1. tetragonal LaIr5Al2 (space group I4/mmm), on the lattice of LaPt5Al2: SCAN density of states within about 0.2 eV of the Fermi level 0.689 states/eV per atom
2. PtAg5 (space group Cmmm): DFT-HSE06 volume 17.1 Å³ per atom
3. monoclinic Y2C3N6 (space group C2/m), -3% biaxial strain in the (001) plane: DFT-PBEsol computed band gap 2.22 eV
4. tetragonal Hf4RhIn (space group P4/mmm), -1.2% biaxial strain in the (001) plane: DFT-r2SCAN lowest optical phonon at the zone centre (negative if imaginary) 55.62 cm⁻¹
5. orthorhombic CdMg4Se4Te (space group Imm2): PET-OMat-S (machine-learned potential) shear modulus (Hill average) 15.36 GPa, Young's modulus (Hill average) 41.10 GPa, Poisson's ratio (Hill average) 0.338, longitudinal speed of sound in a polycrystal 4.083 km/s, transverse speed of sound in a polycrystal 2.020 km/s, elastic Debye temperature 220.2 K
6. orthorhombic LuSbO4 (space group Cmmm), on the lattice of ScSbO4: DFT-HSE06 computed smallest direct gap 3.741 eV
7. trigonal Sn2S2SeTe (space group P3m1): r2SCAN+D3(BJ) lowest optical phonon at the zone centre (negative if imaginary) 23.30 cm⁻¹
8. orthorhombic HfZr4 (space group Immm): DFT-HSE06 computed band gap 0.00 eV
9. rhombohedral Cs3K2AgSb2 (space group R-3m), -1.5% biaxial strain in the (0001) plane: DFT-r2SCAN energy relative to the unstrained cell 2.417 meV/atom, mean in-plane stress, positive in tension -0.634 GPa
10. monoclinic Ta3WCN3 (space group Pm): DFT-PBEsol (remark: doubtful) electron-phonon coupling constant λ 0.055, electrons' mean free path at 300 K 55.30 nm
11. tetragonal InGaAl2N4 (space group P-42m), at 10 GPa: DFT-r2SCAN lattice constant a 4.488 Å, lattice constant c 4.481 Å, density 5.420 g/cm³, mean distance to the nearest neighbour 1.912 Å, shortest distance from Al to its first shell of neighbours 1.879 Å, longest distance from Al to its first shell of neighbours 1.879 Å
12. tetragonal vanadium digermanide (space group I4/mmm): DFT-HSE06 computed band gap 0.00 eV